Calculated properties

Crystal, Space group, Theory, Mass that the first step gives off as H2 [%]
SrY2H6, P-3m1, DFT-r2SCAN, 0.74